Computed values

[HISS] regular Hf-O bond near the a-HfO2/a-InGa3Zn2O8 interface, 3.0 Å into the amorphous HfO2 from interface 1, total charge 0, reaction: Hf-O + H2O → Hf-OH + H-O (remark: one path at one site in one model; an end point may not be fully relaxed; may include a change elsewhere in the stack; the path dips below its start; the reactants have a lower arrangement; not checked against measurements): EIS − E(site⁰) − E(H2O, gas) = 0.12 eV